When Ge-site Pb in orthorhombic germanium selenide is calculated with HSE06, the distance from the Pb atom to its nearest neighbour, Se (charge 0) is 2.83 Å and the displacement of the Pb atom from the lattice site (charge 0) is 0.30 Å.